| compound | space group | case | theory | result | expt. |
|---|---|---|---|---|---|
| BaMnCuAsTe | P4/nmm, no. 129 | - | r2SCAN+rVV10 | D_calc 6.30 g cm⁻³; decomposition energy ΔE_d (compound minus competing phases) 124 meV atom⁻¹; energy of cohesion 3.98 eV atom⁻¹ | - |
| RuTeS | Pbca, no. 61 | - | r2SCAN+rVV10 | D_calc 7.73 g cm⁻³; decomposition energy ΔE_d (compound minus competing phases) 63 meV atom⁻¹; energy of cohesion 4.60 eV atom⁻¹ | - |
| KNiO2 | C2/m, no. 12 | - | r2SCAN+U | D_calc 3.14 g cm⁻³ | - |
| dimolybdenum trioxide (Mo2O3) | Pbca, no. 61 | - | r2SCAN+U | D_calc 6.73 g cm⁻³; decomposition energy ΔE_d (compound minus competing phases) 11 meV atom⁻¹ | - |
| La2MgO4 | Pnma, no. 62 | - | r2SCAN meta-GGA | D_calc 5.18 g cm⁻³; energy of cohesion 6.28 eV atom⁻¹ | - |
| MgNi5As4 | Amm2, no. 38 | - | r2SCAN+rVV10 | D_calc 7.35 g cm⁻³; decomposition energy ΔE_d (compound minus competing phases) 89 meV atom⁻¹; energy of cohesion 4.16 eV atom⁻¹; D(E_F) 0.56 per eV per atom | - |
| Ta2Ir5Si | P-4m2, no. 115 | - | r2SCAN meta-GGA | D_calc 18.21 g cm⁻³; decomposition energy ΔE_d (compound minus competing phases) 84 meV atom⁻¹; D(E_F) 0.31 per eV per atom | - |
| Zn3NiTe5 | Pm | no spin | r2SCAN+rVV10 | D_calc 6.14 g cm⁻³; energy of cohesion 2.87 eV atom⁻¹; D(E_F) 0.204 per eV per atom | - |
| BaBiCuF7 | P-1, no. 2 | - | r2SCAN meta-GGA | D_calc 6.28 g cm⁻³; decomposition energy ΔE_d (compound minus competing phases) 8 meV atom⁻¹; energy of cohesion 4.31 eV atom⁻¹ | - |
| Sc4Sb2S9 | C2/m, no. 12 | - | r2SCAN+rVV10 | D_calc 3.43 g cm⁻³; energy of cohesion 4.89 eV atom⁻¹ | - |
| Zn2MnWS6 | P1 | - | r2SCAN+rVV10 | D_calc 4.80 g cm⁻³; decomposition energy ΔE_d (compound minus competing phases) 75 meV atom⁻¹; energy of cohesion 4.20 eV atom⁻¹ | - |
| Zn3MoO6 | P-421m | - | r2SCAN meta-GGA | D_calc 5.50 g cm⁻³; decomposition energy ΔE_d (compound minus competing phases) 72 meV atom⁻¹; energy of cohesion 4.48 eV atom⁻¹ | - |
| Sr2YCrO5 | P-421m, no. 113 | - | r2SCAN+U | D_calc 5.27 g cm⁻³ | - |
| NaCu3Os4O12 | Im-3, no. 204 | - | r2SCAN+U | D_calc 9.38 g cm⁻³; D(E_F) 0.321 per eV per atom | - |
| Fe2AlSb | P-3m1 | - | r2SCAN+rVV10 | D_calc 6.39 g cm⁻³ | - |
| SrZnTe2 | Pmn21 | - | r2SCAN meta-GGA | D_calc 5.12 g cm⁻³; decomposition energy ΔE_d (compound minus competing phases) 43 meV atom⁻¹; energy of cohesion 3.21 eV atom⁻¹ | - |
| Zn3O2Te | P1, no. 1 | - | r2SCAN+rVV10 | D_calc 5.76 g cm⁻³; decomposition energy ΔE_d (compound minus competing phases) 74 meV atom⁻¹; energy of cohesion 3.42 eV atom⁻¹ | - |
| rock-salt aluminium nitride | - | - | r2SCAN meta-GGA | D_calc 4.14 g cm⁻³; energy of cohesion 5.65 eV atom⁻¹ | AlN (P63mc): cohesive energy 263.6 kcal/mol; AlN (point group 6mm, P63mc): density 3.26 g/cm³ |
| dipalladium trioxide (Pd2O3) | P2/m, no. 10 | - | r2SCAN meta-GGA | D_calc 7.72 g cm⁻³; energy of cohesion 3.86 eV atom⁻¹; D(E_F) 0.084 per eV per atom | - |
| MgGeBi2 | P-3m1, no. 164 | - | r2SCAN+rVV10 | D_calc 7.42 g cm⁻³; decomposition energy ΔE_d (compound minus competing phases) 56 meV atom⁻¹; energy of cohesion 2.82 eV atom⁻¹; D(E_F) 0.15 per eV per atom | - |
| La2Cr2B3 | Cm, no. 8 | - | r2SCAN meta-GGA | D_calc 5.55 g cm⁻³; decomposition energy ΔE_d (compound minus competing phases) 92 meV atom⁻¹; energy of cohesion 5.03 eV atom⁻¹; D(E_F) 0.53 per eV per atom | - |
| Cr2ReC | R-3m | no spin | r2SCAN meta-GGA | D_calc 11.57 g cm⁻³; energy of cohesion 5.45 eV atom⁻¹; D(E_F) 0.771 per eV per atom | - |
| NbSiO4 | I41/amd, no. 141 | - | r2SCAN meta-GGA | D_calc 4.80 g cm⁻³; decomposition energy ΔE_d (compound minus competing phases) 101 meV atom⁻¹; energy of cohesion 6.55 eV atom⁻¹ | - |
| ZnBe2Se3 | Cc, no. 9 | - | r2SCAN+rVV10 | D_calc 4.74 g cm⁻³; decomposition energy ΔE_d (compound minus competing phases) 12 meV atom⁻¹; energy of cohesion 3.82 eV atom⁻¹ | - |
| Fe8AsS7 | P4mm | - | r2SCAN meta-GGA | D_calc 3.93 g cm⁻³; decomposition energy ΔE_d (compound minus competing phases) 40 meV atom⁻¹; energy of cohesion 4.26 eV atom⁻¹; D(E_F) 0.53 per eV per atom | - |
| Be3SiB2 | Pnma, no. 62 | - | r2SCAN meta-GGA | D_calc 2.46 g cm⁻³; decomposition energy ΔE_d (compound minus competing phases) 29 meV atom⁻¹; energy of cohesion 4.77 eV atom⁻¹ | - |
| Sc3TiMnP5 | R-3m, no. 166 | - | r2SCAN+rVV10 | D_calc 3.80 g cm⁻³; decomposition energy ΔE_d (compound minus competing phases) 31 meV atom⁻¹; energy of cohesion 5.26 eV atom⁻¹; D(E_F) 0.27 per eV per atom | - |
| NbMo2N3 | Pmn21, no. 31 | - | r2SCAN meta-GGA | D_calc 8.75 g cm⁻³; decomposition energy ΔE_d (compound minus competing phases) 41 meV atom⁻¹; energy of cohesion 6.11 eV atom⁻¹; D(E_F) 0.24 per eV per atom | - |
| ZnSnO | P1 | - | r2SCAN+rVV10 | D_calc 5.68 g cm⁻³; decomposition energy ΔE_d (compound minus competing phases) 50 meV atom⁻¹; energy of cohesion 3.73 eV atom⁻¹; D(E_F) 0.01 per eV per atom | - |
| Co2BeGe | P-6m2, no. 187 | - | r2SCAN meta-GGA | D_calc 7.57 g cm⁻³; decomposition energy ΔE_d (compound minus competing phases) 311 meV atom⁻¹; energy of cohesion 4.16 eV atom⁻¹; D(E_F) 0.38 per eV per atom | - |
| Fe4Ru5Rh3Sn4 | P-43m | - | r2SCAN meta-GGA | D_calc 10.54 g cm⁻³; energy of cohesion 5.20 eV atom⁻¹; D(E_F) 0.198 per eV per atom | - |
| Mn2TiWO6 | P1, no. 1 | - | r2SCAN+U | D_calc 6.40 g cm⁻³; decomposition energy ΔE_d (compound minus competing phases) 72 meV atom⁻¹ | - |